Computed values

Ge3SSeTe in Cm, (010) surface, 4.0 Å film | DFT-PBEsol | surface energy 0.3 J/m²
(101)-oriented Mn4WNb5 surface in P4/mmm, thickness t = 6.0 Å | DFT-HSE06 (remark: doubtful: it includes the strain energy of another functional's geometry) | surface energy 3.5 J/m²
AlP in P42/mnm, (001) surface, 15.6 Å film | PBEsol+D3(BJ) (remark: doubtful: it includes the strain energy of another functional's geometry) | surface energy 1.2 J/m²
(101)-oriented Ga2HgPo4 surface in I-42m, thickness t = 5.5 Å | DFT-PBEsol | surface energy 0.4 J/m²
Ga2Al in P4/mmm, (001) surface, 12.2 Å film | DFT-PBEsol | surface energy 0.5 J/m²
(100)-oriented PdIr2Si2 surface in P4/mbm, thickness t = 17.5 Å | DFT (LDA) (remark: doubtful: it includes the strain energy of another functional's geometry) | surface energy 2.5 J/m²
(100)-oriented AlPt2MgBa surface in I-4m2, thickness t = 8.6 Å | rVV10 (remark: doubtful: it includes the strain energy of another functional's geometry) | surface energy 1.0 J/m²
(11-20)-oriented NaKTeBr6 surface in P312, thickness t = 7.3 Å | PET-OMat-S (machine-learned potential) | surface energy 0.1 J/m²
(11-20)-oriented La2Cu2GeSn surface in P-6m2, thickness t = 6.6 Å | DFT (LDA) (remark: doubtful: it includes the strain energy of another functional's geometry) | surface energy 1.4 J/m²
(100)-oriented tricobalt boride surface in Pnma, thickness t = 5.1 Å | DFT-PBEsol | surface energy 3.3 J/m²
(010)-oriented Cd2SeTe surface in Pmn2_1, thickness t = 8.9 Å | DFT (LDA) (remark: doubtful: it includes the strain energy of another functional's geometry) | surface energy 0.4 J/m²
(110)-oriented BiAgSr surface in F-43m, thickness t = 10.0 Å | TM (remark: doubtful: it includes the strain energy of another functional's geometry) | surface energy 0.7 J/m²